an As dangling bond (backed by three Ga) near the interface of HfO2 on GaAs(110) (1.2 Å into the GaAs from interface 2, the lower (110) face of GaAs against HfO2, total charge +1, reaction: As-H + H in a bond of the channel → bare As + H2) was studied in HISS (remark: one path at one site in one model; the bonds that change differ from those named; the end was held apart, and is no minimum; the H2 is bound to the site; the products have a lower arrangement; a lower spin state wasn't relaxed; not checked against measurements), where its product-state energy referenced to the neutral dangling bond alone, gaseous H2 and a hole at the valence band edge of GaAs equals 0.70 eV.